* GeSSe [P3m1]: r²SCAN+D3(BJ) (remark: doubtful) hole effective mass (harmonic mean over directions) 0.520 mₑ
* Hg3S2Se [I-4m2]: DFT (LDA) computed electronic band gap 0.00 eV
* orthorhombic WMoO6 (tungsten molybdenum oxide) [#38], ε_biax = +1% in the (001) plane: DFT (PBE) elastic strain energy 2.383 meV per atom, mean in-plane normal stress in the tension-positive convention 2.646 GPa
* rhombohedral NaErS2 (sodium erbium sulfide) [#166]: DFT (r2SCAN) magnetic moment per atom 0.75 μB per atom